formula; space group; method; modulus of elasticity in shear [GPa]; elastic modulus (E) [GPa]
rhombohedral Na₃Mg₃Hf₇TaN₁₄; R3; r2SCAN meta-GGA; 138; 330
KCo(HCO2)3; C2/c; r2SCAN+U; 15; 39
triclinic bismuth nickelate; P1̄; r2SCAN+U; 66; 170
monoclinic Mg₅VO₆; C2/m; r2SCAN+U; 129; 310
half-Heusler LiCdP; -; r2SCAN meta-GGA; 40; 98
hexagonal Sc₂TaN₃; P6₃/mmc; r2SCAN meta-GGA; 197; 473
NbV7Te8; P-3m1; r2SCAN+rVV10; 47; 115
orthorhombic MnGaAlTe₃Se; Pmn2₁; r2SCAN+rVV10; 18; 45